* pristine p(2×2)-reconstructed Ge(100) with buckled dimers, Br atom (bonded to Ge of the surface; one of 2 alike) of reacted Br2 (split into 2 × Br (on Ge)), surface concentration Γ = 0.78 nm⁻²: PBEsol ΔSCF on r2SCAN+rVV10 geometries (remark: its lab check passed, but had no case like this; other products may be lower) Br 3d5/2 binding energy (referenced to the vacuum level of the adsorbate-free surface, calibrated to one measured line) 73.37 eV
* bare Rh(111) slab, Br atom (bonded to Ti, and to 3 Rh of the surface) of intact adsorbed TiBr4, surface concentration Γ = 1.01 nm⁻²: PBEsol ΔSCF on r2SCAN+rVV10 geometries (remark: its lab check passed, but had no case like this; partly dissociated, with a bond stretched by over 18%) Br 3d5/2 BE (vs. EF, one-point calibration to experiment) 69.04 eV